PW91 predicts that the N_{O} defect in lanthana in P6/mmm (substitution level 1/18) (remark: doubtful: it includes the strain energy of another functional's geometry) has a substitution energy of 5.00 eV.